Calculated properties

Calculations on neutral antisite Na on the In sublattice in In2AgNa3 in Fd-3m, no. 227 (cell size N_atoms = 24) with PBEsol yield a density of states within about 0.4 eV of the Fermi level of 0.366 states/eV per atom.
With PW91, we obtain for CrSi in P213 a density of states within about 0.4 eV of the Fermi level of 0.990 states/eV per atom.
Calculations on hexagonal Pd2Si with r²SCAN yield a density of states within about 0.4 eV of the Fermi level of 0.207 states/eV per atom.
Calculations on a neutral In monovacancy (next to 1 As and 3 Sb) in In3AsSb2 in P3m1, no. 156 (cell size N_atoms = 24) with PBEsol (remark: doubtful) yield a density of states within about 0.4 eV of the Fermi level of 0.342 states/eV per atom.